{"formula": "C₆H₄BBrO₂", "sg": "No. 15", "case": "biaxially strained by -2.25% in the (001) plane", "xc": "rVV10", "CBM effective mass [m0]": 1.36}
{"formula": "ordered Tl₂Si₀.₅Ge₀.₅S₅", "sg": "No. 1", "xc": "r²SCAN", "density [g cm⁻³]": 4.436, "average distance from each atom to its closest neighbor [Å]": 2.276, "a [Å]": 7.288, "b-axis length [Å]": 7.317, "lattice parameter c [Å]": 10.34, "average distance from the Tl site to its 4 nearest neighbors [Å]": 2.598}
{"formula": "PuNTe", "sg": "No. 129", "xc": "PBEsol", "near-Fermi-level density of states (DOS, window half-width ≈ 0.2 eV) [states/eV per atom]": 1.740, "spin polarization near EF [%]": 78.27, "largest atomic spin magnetic moment [μ_B]": 3.924}
{"formula": "ordered YTa₀.₅Nb₀.₅O₄", "sg": "No. 3", "xc": "PBEsol", "calculated band-gap energy [eV]": 3.59}